Computed values

rhombohedral Ca1 Cd2 Te5 Zn2 (space group R3m), +1.5% uniaxial strain along [0001], other dimensions held by DFT-PBEsol -> energy relative to the unstrained structure 1.710 meV atom⁻¹, uniaxial tensile stress (negative in compression) 1.097 GPa
orthorhombic S1 Si1 (space group Cmc2₁), +3% biaxial strain in the (010) plane by rVV10 -> calculated energy gap 0.00 eV